Simulation summary

- Hf3Zr9O4 (space group No. 155), pair: Hf Zr: a learned potential cost of the cheapest exchange of two atoms by a learned potential, in cells that it relaxed and DFT didn't -0.01 eV, height of the lowest other order in the smallest cells, or in any if it lies clearly below the crystal, by a learned potential, in cells that it relaxed and DFT didn't -1 meV per atom